{"formula": "non-crystalline In–Ga–Zn oxide with [In]:[Ga]:[Zn] = 2:1:2", "case": "O atom (bonded to 2 In and 2 Zn; 3.56 Å from the defect) at interstitial H (charge -1; as a hydroxyl; nearest metals Zn at 2.6 Å, In at 2.7 Å, In at 2.7 Å, Zn at 2.9 Å and In at 2.9 Å)", "xc": "r²SCAN", "remark": "not checked against measurements; a learned potential made the glass; it may ionize in a larger cell; metals trap two of the electrons, and in HSE06 such forms are almost never as stable as charge +1; without the cell's charged background, about 0.2 eV higher per unit of positive charge; with the core hole its sign may differ", "initial-state O 1s core-level binding energy shift relative to the O average in the defect-free film [eV]": 0.30, "O 1s binding energy shift without final-state effects, relative to the same atom in the absence of the defect [eV]": 0.02}
{"formula": "diamond cubic Si", "sg": "Fd-3m, No. 227", "case": "F(i)-Bi(Si) associate, charge 0, atom: Bi with 4 Si at 2.62 to 2.75 Å, part of the defect", "xc": "r2SCAN ΔSCF", "remark": "such values missed their lab check, which had only other elements; one k-point can split like atoms by about 0.3 eV; the frozen core may make Bi's shifts too large", "Bi 4f core-level binding energy shift relative to substitutional Bi on the Si site in charge state +1 [eV]": -0.63, "Bi 4f initial-state CLS vs. Bi_Si (q = +1) [eV]": -0.63, "Bi 4f XPS shift due to final-state effects (referenced to bismuth substituting for silicon in the +1 charge state) [eV]": 0.00}
{"formula": "non-crystalline In–Ga–Zn oxide with [In]:[Ga]:[Zn] = 5:1:6", "case": "Zn atom (bonded to 4 O; 3.93 Å from the defect) at an O vacancy (charge 0; the missing O was bonded to 1 In, 1 Ga and 1 Zn; nearest metals Ga at 1.5 Å, Zn at 1.7 Å, In at 2.4 Å, Zn at 3.2 Å and In at 3.7 Å)", "xc": "HSE06 on r2SCAN geometries", "remark": "such values missed their lab check; a learned potential made the glass", "C_Q(⁶⁷Zn) [MHz]": 35.0}
{"formula": "aqueous conversion of [PbCl(H2O)3]⁺ (distorted seesaw, singlet) to [PbCl(H2O)4]⁺ (square pyramidal, singlet)", "case": "water gained or lost referenced to the liquid", "xc": "LC-ωPBE-D3(BJ)/SMD//B3LYP-D4 with no outer waters", "remark": "not checked against measurements", "standard Gibbs energy change at 25 °C [kJ/mol]": 8.0}